Computed values

DFT (r2SCAN) run on RaPb2 (space group P-3m1) finished: net spin moment = 0.00 μB per atom
DFT (r2SCAN) run on Sc4SbTeBr4 (space group P2/m) finished: net spin moment = 0.00 μB per atom
DFT (r2SCAN) run on Bi3Rh3O11 (space group P-1) (remark: the magnetic order is undecided) finished: net spin moment = 0.12 μB per atom
DFT (r2SCAN) run on Pr2ZnSb4 (space group P-4m2) (remark: 4f moments left out) finished: net spin moment = 0.00 μB per atom
r2SCAN+rVV10 run on Mg2AlN2 (space group P-3m1) finished: net spin moment = 0.00 μB per atom
DFT (r2SCAN) run on GeSi5 (space group Pbam) finished: net spin moment = 0.00 μB per atom
DFT (PBEsol) run on Nb2ON2F (space group Cmmm) finished: net spin moment = 0.00 μB per atom
DFT (r2SCAN) run on wolframite-type GaTaO4 (space group P2/c) finished: net spin moment = 0.00 μB per atom
DFT (r2SCAN) run on Na2Cd3SnO6 (space group Fddd) finished: net spin moment = 0.00 μB per atom
DFT (r2SCAN) run on PmPd7H2 (space group Fm-3m) (remark: 4f moments left out) finished: net spin moment = 0.00 μB per atom
DFT (r2SCAN) run on MgPt6Al (space group Fm-3m) finished: net spin moment = 0.00 μB per atom
r2SCANh run on Tl2CaTe2 (space group R-3m) finished: net spin moment = 0.00 μB per atom
DFT (r2SCAN) run on Li4Pd3As (space group I4/mmm) finished: net spin moment = 0.00 μB per atom
r2SCAN+rVV10 run on (NO)(AsF6) (space group Pa-3) finished: net spin moment = 0.00 μB per atom
DFT (r2SCAN) run on orthorhombic IrSi finished: net spin moment = 0.00 μB per atom
DFT (PBEsol) run on DyAs (space group Fm-3m) (remark: 4f moments left out) finished: net spin moment = 0.00 μB per atom
PBE0 run on AlB3O6 (space group P6_3/m) finished: net spin moment = 0.00 μB per atom
DFT (r2SCAN) run on NaGeB3 (space group Pa-3) finished: net spin moment = 0.00 μB per atom
DFT (r2SCAN) run on NiCo2S4 (space group Fd-3m) finished: net spin moment = 0.00 μB per atom
r2SCAN+rVV10 run on Na2Pd3PtSe6 (space group P-3m1) finished: net spin moment = 0.00 μB per atom
r2SCAN+rVV10 run on CaPtHf2O6 (space group Cmmm) finished: net spin moment = 0.00 μB per atom
DFT (r2SCAN) run on AlS (space group P6_3/mmc) finished: net spin moment = 0.00 μB per atom
DFT (r2SCAN) run on Ta9Ru7 (space group Pm-3m) finished: net spin moment = 0.14 μB per atom
DFT (r2SCAN) run on NaBa4Sc2B8O18ICl2 (space group P4_2nm) finished: net spin moment = 0.00 μB per atom
DFT (r2SCAN) run on Cu4Zn (space group I4/m) finished: net spin moment = 0.00 μB per atom
r2SCAN+D4 run on ZrSe2 (space group R-3m) finished: net spin moment = 0.00 μB per atom
r2SCAN+rVV10 run on GeAs2Se3 (space group P4_12_12) finished: net spin moment = 0.00 μB per atom
HSE06+D3 run on Cs2KBi (space group P6_3/mmc) finished: net spin moment = 0.00 μB per atom
DFT (r2SCAN) run on Ti3BeB5 (space group Cmcm) (remark: the magnetic order is undecided) finished: net spin moment = 0.06 μB per atom
r2SCAN+U run on AlMoO3 (space group R3m) finished: net spin moment = 0.00 μB per atom
DFT (r2SCAN) run on Sc2Au3Sb3 (space group Imm2) finished: net spin moment = 0.00 μB per atom
r2SCAN+rVV10 run on Ir4Ge5Te3 (space group P1) finished: net spin moment = 0.00 μB per atom